- FeCo2Pt(1 0 0) in I-4m2, no. 119, 7.2 Å film: PBEsol theoretical VBM–CBM gap 0.00 eV